Computed values

| formula | space group | system | functional | result |
|---|---|---|---|---|
| Cu₂GeS₂Se | Imm2 | (010) surface plane, 11.2 Å film | r2SCAN | surface energy γ 0.41 J m⁻² |
| Hf₄O | Pm3̄m | - | r2SCAN | average DOS within approximately ±0.4 eV of the Fermi level 0.666 states/eV per atom |
| BaPdSiGe₂ | I4mm | substitutional Sn impurity at the Ge site, 1 in 10 | PBEsol | average DOS within approximately ±0.4 eV of the Fermi level 0.343 states/eV per atom |
| YPdSn | P31m | neutral Sn vacancy, 27-atom cell | r2SCAN | average outward displacement of the defect's nearest neighbors 0.096 Å; greatest distance moved by any host atom 0.132 Å |
| Fe₇Ni₂ | P3̄m1 | (0001) surface plane, 21.9 Å film | r²SCAN-L | net spin moment 2.26 Bohr magnetons per atom |
| AgMnSnSe₄ | Imma | - | PBEsol | lattice parameter a 7.509 Å; lattice constant b 7.811 Å; lattice parameter c 10.92 Å |
| La₂Pd₄Al₃Si | P4̄m2 | neutral vacant Pd site (site 1 of 3), 30-atom cell, from the pure elements | MACE-MPA-0 (machine-learned potential) | energy of formation 2.04 eV |
| Y₅Sn₃ | I4/mcm | (101) surface plane, 13.5 Å film | LDA | theoretical electronic band gap 0.00 eV |